First-principles data

Crystal  Space group  System  Theory  Remark  Adsorption energy of N by RPBE [eV]
(111) Y3Al surface  Pm-3m  slab: large  RPBE  -  -2.27
Ti6In2O  C2/m  (001) surface  RPBE  -  -2.82
(131) monoclinic Nb6C5 surface  -  -  RPBE  -  -1.22
(121) Hf3Ni4Ge4 surface  Immm  -  RPBE  -  -0.58
Zr10ReSb5  I422  -  RPBE  −2.86 eV on another face  -2.34
(101) Sr4In2N surface  I41/amd  -  RPBE  -  -0.21
(10-11) Co4AlGe3 surface  R3  -  RPBE  -  0.71
Sc2SbS  Pnma  (111) surface  RPBE  -  -0.77
(010) Tm2V3Ge4 surface  Pnma  -  RPBE  -  -1.09
HfMoSi  Pnma  (210) surface  RPBE  -  -1.58
Ti4C3O  R-3m  -  RPBE  −0.78 eV on another face  -0.34
Ba6GeO2  C2/m  (001) surface  RPBE  -  -0.55